First-principles data

We ran r2SCAN on migration of the Hf interstitial in diamond cubic elemental silicon (path: the lowest for long-range travel, charge +1) (remark: a change of spin could lower the barrier) and found that its migration barrier is 2.47 eV. When the polar o-phase of Hf0.5Zr0.5O2 (Pca2₁) ((111) film at +2% biaxial strain, one quasi-random Hf16Zr16O64 cell, uniform polarization reversal with oxygen crossing the cation planes, through Pbcm) is calculated with r2SCAN+rVV10, the average relative displacement of anions and cations on polarization reversal is 0.743 Å and the path-averaged effective charge of an anion is -2.04 e. We ran PBE0-D3(BJ)/SMD//B3LYP-D4 on the aqueous cleavage of the Si-O bond of Si(OH)2F-OSiH3 (a cluster model of SiO2) by H2O2 (keeping its O-O bond) (3 further explicit waters, etchant at 1 mol/L, associative path) (remark: this method missed its lab check; the change with temperature is unreliable) and found that its log10 of the per-bond transition state theory rate in s⁻¹ at 80 °C in 1 M etchant is -0.4. We ran HSE06 on r2SCAN geometries on an In atom (neighbours O at 2.15, 2.16, 2.17 and 2.23 Å; nearest metal Zn at 2.95 Å; 1.94 Å from the defect) with the most spin in its sphere at an O vacancy (charge +1; the missing O was bonded to 4 In; nearest metals In at 1.9 Å, In at 2.1 Å, In at 2.4 Å, In at 2.9 Å and In at 3.7 Å) in a-In-Zn-O (cation ratio In:Zn = 5:1) (remark: a learned potential made the glass; it may ionize in a larger cell; this form is never the stable one in HSE06) and found that its atomic s spin population ρ_s in the PAW sphere is 0.117 electrons, its on-site p spin magnetisation within the PAW radius is 0.060 electrons and its spin-up minus spin-down d occupation in the atom's PAW sphere is 0.008 electrons. When interstitial O in amorphous In-Ga-Zn oxide (In:Ga:Zn = 10:1:1) (at a site where it rests at charge 0 as a peroxide ion, with O bonded to In at 2.09 Å, In at 2.24 Å, and O bonded to Zn at 2.06 Å, In at 2.14 Å) is calculated with HSE06 (remark: a learned potential made the glass; not checked against measurements, and a related check on crystals missed; one site in one model), the (0/2-) charge transition level above the VBM is 1.41 eV. When an In atom (bonded to 5 O; to 6 O without the defect; 2.62 Å from the defect) at an O vacancy (charge +2; the missing O was bonded to 2 In and 2 Ga; nearest metals In at 2.3 Å, Ga at 2.5 Å, In at 2.6 Å, Ga at 3.0 Å and Ga at 3.3 Å) in amorphous InGaZnO4 of low density (5.53 g/cm³) is calculated with r2SCAN (remark: not checked against measurements; a learned potential made the glass; without the cell's charged background, about 0.2 eV higher per unit of positive charge; with the core hole its sign may differ), the In 1s binding energy shift in the initial-state approximation, relative to the In mean in the pristine film is 0.19 eV and the initial-state ΔBE(In 1s) vs. the same atom without the defect is 0.28 eV. When gaseous Si(NH2)3(NHSiCl2(CH2CH2CH3)) is calculated with ωB97X-D3(BJ), the permanent dipole moment is 3.24 D. We ran r2SCAN+rVV10 on monoclinic (P21/c) Hf0.5Zr0.5O2 with Mg on 3.12% of the cation sites and compensating vacancies on 1.56% of the O sites (clamped to the polar phase's (111) plane at +3% biaxial strain, in its own lowest orientation, one quasi-random Zr16Hf15MgO63 cell) and found that its Bader charge of Mg (average) is 1.77 e, its Bader charge of Hf (average) is 2.72 e, its Bader charge of Zr (average) is 2.68 e and its Bader charge of O (average) is -1.35 e.